DFT results

Sr2Pd4GeBi3 (P-4m2, tetragonal), point defect Pd(Bi)^{×} (4-fold site), 30-atom cell, from the pure elements
functional: DFT-PBEsol
defect formation energy: 0.6 eV